DFT results

hexagonal Hf2CoAl3 [#194] by r²SCAN => net magnetic moment μ 0.3 Bohr magnetons per atom
monoclinic LuSbS3 [#11] by r2SCAN+D4 => net magnetic moment μ 0.0 Bohr magnetons per atom